Computed values

Within r2SCAN+rVV10, the reaction O-H* + Hf(MeCp)2Me(OMe) → O-Hf(MeCp)2Me* + MeOH (Hf(MeCp)2Me(OMe) = methoxo(methyl)bis(methylcyclopentadienyl)hafnium) on amorphous Ta₂O₅ with 4.7 OH/nm² (1.27 nm² cell) (remark: this method missed its lab check on barriers; one patch of a glass that a learned potential made; the adsorbed molecule has a nearly broken bond; the slab has a lower form) is found to have a reaction barrier from the adsorbed state of 0.76 eV.
Within HSE06-D3(BJ)//r2SCAN+rVV10, the reaction N-H* + MoCl5 → N-MoCl4* + HCl at a full inhibitor layer of benzoic acid (bound by PhCOOH + NH2* → C7H5O2* + NH3; 4.3 per nm²) on amorphous Si₃N₄ with surface densities of 4.3 NH₂ and 4.3 NH per nm² (1.16 nm² cell) (remark: not checked against measurements; a higher saddle may lie on the way; an unconfirmed saddle; its edge-sharing tetrahedra may be unusually reactive; its electronic state is in doubt; one patch of a glass that a learned potential made; the slab has a lower form) is found to have a reaction barrier from the adsorbed state of 2.13 eV.
The etch step (*Ge)2GeCl2 + HCl(g) → (*Ge)GeCl3 + *GeH (HCl breaking the Ge-Ge back bond; once the site has reacted with 1 HCl) on dimer-reconstructed Ge(100)-(2×1) surface with each dimer atom capped by one Cl (1.28 nm² cell) was studied in rev-vdW-DF2//r2SCAN+rVV10 (remark: r2SCAN+rVV10 missed its lab check on barriers; includes the strain of a crowded layer), where its energy barrier from the adsorbed state equals 1.28 eV, its energy of the transition state relative to the isolated reactants equals 1.11 eV, its barrier height for the reverse reaction equals 1.19 eV and its overall barrier (largest rise from any state to a later one) equals 1.28 eV.
The reaction Mo(MeCp)(CO)2(NO) → Mo(MeCp)(CO)2* + NO* (Mo(MeCp)(CO)2(NO) = dicarbonyl(methylcyclopentadienyl)(nitrosyl)molybdenum) on pristine TiN(100) (1.16 nm² cell) was studied in rev-vdW-DF2//r2SCAN+rVV10 (remark: r2SCAN+rVV10 missed its lab check on barriers; a structure isn't fully relaxed), where its reaction barrier from the adsorbed state equals 1.66 eV and its apparent barrier (transition state vs. separated reactants) equals -0.62 eV.
The reaction OH* + EtOH → OEt* + H2O (EtOH = ethanol) on amorphous SiO₂ with 4.1 OH/nm² (1.45 nm² cell) was studied in optB88-vdW//r2SCAN+rVV10 (remark: r2SCAN+rVV10 missed its lab check on barriers; a higher saddle may lie on the way; one patch of a glass that a learned potential made; the saddle covers only part of the step; the slab has a lower form), where its reaction barrier from the adsorbed state equals 1.42 eV and its apparent barrier (transition state vs. separated reactants) equals 0.32 eV.
Within rev-vdW-DF2//r2SCAN+rVV10, the reaction H* + H* → H2(g) (recombinative desorption) at two neighbouring rebonded atoms at a step's foot (Si-H and Si-H) on stepped Si(001)-(2×1) with rebonded SB steps, Cl-terminated except at the reaction site (4.73 nm² cell) (remark: r2SCAN+rVV10 missed its lab check on barriers) is found to have an activation barrier of 2.11 eV, a ΔE‡_rev (adsorbed products) of -0.09 eV and an effective energy barrier including the desorption step (largest climb from any state to any later state) of 2.28 eV.
Within RPBE//r2SCAN+rVV10, the ligand transfer F* + TiCl4 → Cl* + TiFCl3, which hands Cl to a top Ga atom (originally bonded to 5 F) on GaF₃(011̄2), fivefold site (2.01 nm² cell) (remark: r2SCAN+rVV10 missed its lab check on barriers; no saddle was found; the ligand ends on another atom) is found to have an energy barrier from the adsorbed state of -0.59 eV and an overall activation barrier including product desorption (maximum energy increase from any state to a subsequent one) of 0.41 eV.
Within rev-vdW-DF2//r2SCAN+rVV10, the etch step *WO2 + *O → WO3(g) (the W is an adatom, and takes O from the terrace) on O-covered W(110) (3.5 O atoms per nm² on the terrace) (1.13 nm² cell) (remark: not checked against measurements) is found to have an activation barrier of 0.75 eV, a barrier for the reverse step, starting from the adsorbed products of 0.17 eV and an overall activation barrier including product desorption (maximum energy increase from any state to a subsequent one) of 6.49 eV.
The reaction N2H4(g) → N2H3* + H* (dissociative adsorption; N2H3 goes to the Ga atom and H to the N atom) at two bonded surface atoms (bare Ga and bare N) on clean (112̄0) surface of GaN (1.14 nm² cell) was studied in r2SCAN+rVV10 (remark: this method missed its lab check on barriers), where its reaction barrier with respect to the adsorbed initial state equals 1.68 eV, its ΔE‡ relative to separated reactants equals -0.47 eV and its reverse activation barrier E_a,r equals 1.65 eV.
Within r2SCAN on r2SCAN+rVV10 geometries, the reaction Ti-O + H2O → Ti-OH + H-O of one molecule with one Ti-O bond in amorphous-phase TiSi₂O₆ (at the bond with the lowest transition state found) (remark: barely checked against measurements; a learned potential made the glass; probably about 0.2 eV too low, to judge by coupled cluster on molecules; the search is unsure in glasses with a metal) is found to have an E_a (from the molecule's lowest state next to the bond) of 0.51 eV.
Within RPBE//r2SCAN+rVV10, the reaction SiH4(g) → SiH3* + H* (dissociative adsorption; SiH3 goes to the P atom and H to the In atom) at two top atoms that surface each other across a trough (bare In and bare P) on clean (110) surface of InP (1.47 nm² cell) (remark: r2SCAN+rVV10 missed its lab check on barriers) is found to have a reaction barrier with respect to the adsorbed initial state of 0.70 eV, a ΔE‡ relative to separated reactants of 0.80 eV, a reverse activation barrier E_a,r of 0.55 eV and an overall energy barrier (largest rise from any state to a subsequent one) of 0.80 eV.
The reaction [C4H6O2]H* + RuO4 → [C4H6O2]ORuO2(OH)* at a full inhibitor layer of butanoic acid (bound by nPrCOOH → C4H7O2* + ½ H2; 6.1 per nm²) on clean (111) surface of copper (1.48 nm² cell) was studied in r2SCAN+rVV10 (remark: not checked against measurements; an unconfirmed saddle; the adsorbed precursor is ionized, so this holds only at about one per cell), where its reaction barrier from the adsorbed state equals 1.37 eV.